First-principles data

α-cristobalite SiO2(101) with 4.9 single silanols per nm², reaction O-Hf(NEtMe)3* + iPrOH → O-Hf(NEtMe)2(OiPr)* + HNEtMe (co-reactant's ligand exchange; following O-H* + Hf(NEtMe)4 → O-Hf(NEtMe)3* + HNEtMe; the grafted Hf is bonded to one O and one OH of the surface), 1.63 nm² cell by ωB97M-V//r2SCAN+rVV10 (remark: r2SCAN+rVV10 missed its lab check on barriers; the saddle covers only part of the step) => activation barrier relative to the adsorbed state 0.33 eV, saddle-point energy relative to the separated reactants -0.65 eV, activation energy of the reverse reaction starting from the adsorbed products 0.47 eV, energetic span of the reaction path, desorption included (largest rise from any state to a later one) 0.70 eV